Simulation summary

CrAs (10-10) in P6_3/mmc; r²SCAN; *NH2 adsorption energy ΔE from r2SCAN -1.50 eV